r2SCAN+rVV10 gives tetragonal Ba3WO3N2 in No. 108 a ΔH_f of -2.22 eV per atom.
r²SCAN gives tetragonal ScZr2N3 in No. 139 a ΔH_f of -2.05 eV per atom.
r2SCAN+rVV10 predicts that hexagonal RbAgTe in No. 194 has a ΔH_f of -0.75 eV per atom.
r²SCAN predicts that tetragonal NaLaTiO4 in No. 129 has a ΔH_f of -3.24 eV per atom.
r²SCAN gives trigonal AgBiCdSe3 in No. 156 a ΔH_f of -0.42 eV per atom.
r²SCAN predicts that trigonal KGaAsH in No. 156 has a ΔH_f of -0.51 eV per atom.
r²SCAN predicts that Hg2SnCl6 in R3m has a ΔH_f of -0.89 eV per atom.
r2SCAN+rVV10 gives cubic BaNiSb3 in No. 221 a ΔH_f of -0.31 eV per atom.
r²SCAN predicts that orthorhombic RbSeO2F in No. 33 (spin-unpolarized) has a ΔH_f of -1.66 eV per atom.
r²SCAN gives rhombohedral K3Cu3P2 in No. 166 a ΔH_f of -0.42 eV per atom.
r²SCAN predicts that hexagonal LuOs3B2 in No. 191 has a ΔH_f of -0.37 eV per atom.
r²SCAN gives rhombohedral Sr2CrSbO6 in No. 148 a ΔH_f of -2.56 eV per atom.
r²SCAN predicts that MgGa2Si2O8 in Cmce has a ΔH_f of -2.61 eV per atom.
r²SCAN gives tetragonal TlFeF4 in No. 123 a ΔH_f of -2.41 eV per atom.
r²SCAN gives orthorhombic K2ZnO2 in No. 36 a ΔH_f of -1.38 eV per atom.
GGA-PBE predicts that orthorhombic ZrTcZn in No. 63 has a ΔH_f of -0.14 eV per atom.
r²SCAN predicts that hexagonal LaNiSnH2 in No. 194 has a ΔH_f of -0.64 eV per atom.
r²SCAN predicts that orthorhombic KBiOCl2 in No. 63 has a ΔH_f of -1.38 eV per atom.
r²SCAN predicts that rutile tin dioxide has a ΔH_f of -1.87 eV per atom. Measurements on it find a formation enthalpy of -138.8 kcal/mol (rutile).
HSE06+D3 predicts that LiSbTe2 in R-3m has a ΔH_f of -0.51 eV per atom.
r²SCAN predicts that tetragonal Hf2Nb3H3 in No. 129 has a ΔH_f of -0.30 eV per atom.
r²SCAN predicts that hexagonal LaPt6B2 in No. 191 has a ΔH_f of -0.76 eV per atom.
GGA-PBE predicts that tetragonal Ti3MoC4 in No. 139 has a ΔH_f of -0.66 eV per atom.
r2SCAN+rVV10 gives orthorhombic CsTlTe3 in No. 44 a ΔH_f of -0.54 eV per atom.